W [Im-3m, no. 229], solute element Ru at the (110)-oriented free surface, Ru adatom at the step of unreconstructed vicinal (5 4 -1), 11.6 Å wide terraces, one Ru every 8.2 Å along the [1-11] step direction by PBEsol (remark: converged only to about 0.04 eV) → work-function shift Δφ with respect to the clean surface -0.06 eV
Al [Fm-3m, no. 225], adsorbed H* on the (111) facet, H* on the fcc site in the middle of the terrace (CN = 3 to terrace Al), one adsorbate per 8.5 Å step length, non-reconstructed (332) vicinal slab, 13.1 Å terraces, close-packed B-step with a triangular microfacet by PBEsol (remark: converged only to about 0.04 eV) → work-function shift Δφ with respect to the clean surface -0.02 eV
TiN [Fm-3m, no. 225], adsorbed N* on the (100) facet, (501) vicinal, unreconstructed, [010] step direction, terrace width 10.5 Å, 1 N/8.4 Å of step, N at step with 1 Ti(foot) + 1 Ti(edge) neighbours by PBEsol (remark: converged only to about 0.04 eV) → work-function shift Δφ with respect to the clean surface 0.59 eV
Co [Fm-3m], adsorbed atomic N on the (111) surface, unreconstructed, with the B step (close-packed, with a triangular microfacet), on the vicinal (332) surface with terraces 11.3 Å wide, one N per 7.3 Å of step, with N in the terrace's middle, in an hcp hollow, bonded to 3 Co of the terrace by PBEsol (remark: converged only to about 0.04 eV) → work-function shift Δφ with respect to the clean surface 0.06 eV
Rh [Fm-3m, no. 225], solute element Ag at the (111)-oriented free surface, Ag adsorbed against a close-packed step (type B, triangular microfacet), adatom spacing 8.0 Å along the step, unreconstructed vicinal (332) with 12.3 Å terraces by PBEsol (remark: converged only to about 0.04 eV) → work-function shift Δφ with respect to the clean surface -0.08 eV
Ir [Fm-3m, no. 225], solute element Co at the (111)-oriented free surface, unreconstructed stepped (332) surface, 12.5 Å wide terraces, close-packed B steps with triangular microfacets, one step-edge Ir replaced by Co every 8.1 Å along the edge by PBEsol (remark: converged only to about 0.04 eV) → work-function shift Δφ with respect to the clean surface 0.12 eV